First-principles data

In the lab, Cu3Sn (ε) shows a formation enthalpy of -30 kJ/mol. When D03 Cu₃Sn is calculated with HSE06 hybrid DFT, the ΔEf is -0.02 eV atom⁻¹.
When V₄ZnC₂As [P6̄m2] is calculated with PET-OMat-S (machine-learned potential), the ΔEf is -0.46 eV atom⁻¹.
When Pb₂SnTiO₆ [R3m] is calculated with DFT-LDA (remark: doubtful: it includes the strain energy of another functional's geometry), the ΔEf is -2.15 eV atom⁻¹.
When Cd₂ScPd₃ [P4/mmm] is calculated with r2SCAN meta-GGA, the ΔEf is -0.65 eV atom⁻¹.
We ran DFT-LDA on KYZnCl₆ [P312] (remark: doubtful: it includes the strain energy of another functional's geometry) and found that its ΔEf is -2.02 eV atom⁻¹.
We ran HSE06 hybrid DFT on GeSi7C2 [R3m] (remark: doubtful: it includes the strain energy of another functional's geometry) and found that its ΔEf is 0.34 eV atom⁻¹.
When ordered Ga₀.₈In₀.₂As₀.₄Sb₀.₆ [Imm2] is calculated with SCAN (remark: doubtful: it includes the strain energy of another functional's geometry), the ΔEf is -0.21 eV atom⁻¹.
When Ta₃WC₄ [Pm3̄m] is calculated with RPA@r²SCAN, the ΔEf is -0.49 eV atom⁻¹.
We ran DFT (PBEsol) on HfTaNbWSi₂ [Ama2] and found that its ΔEf is -0.54 eV atom⁻¹.
When Ba₂CuAgSb₂ [P6̄m2] is calculated with HSE06 hybrid DFT, the ΔEf is -0.89 eV atom⁻¹.
We ran DFT (PBEsol) on AgCuHgGeS₄ [I4̄] and found that its ΔEf is -0.28 eV atom⁻¹.
We ran DFT (PBEsol) on Ni₇GaAs₂ [I4/mmm] and found that its ΔEf is -0.29 eV atom⁻¹.
We ran SCAN on CsHTe [P21/m] (remark: doubtful: it includes the strain energy of another functional's geometry) and found that its ΔEf is -0.65 eV atom⁻¹.
We ran DFT-LDA on CaMgZn₂Al₂ [P3̄m1] (remark: doubtful: it includes the strain energy of another functional's geometry) and found that its ΔEf is -0.18 eV atom⁻¹.
We ran DFT (PBEsol) on La₂CoIr₃B₄C₂ [P4₂/nnm] and found that its ΔEf is -0.53 eV atom⁻¹.
When Y6NbO12 [R-3] is calculated with SOGGA (remark: doubtful: it includes the strain energy of another functional's geometry), the ΔEf is -3.38 eV atom⁻¹.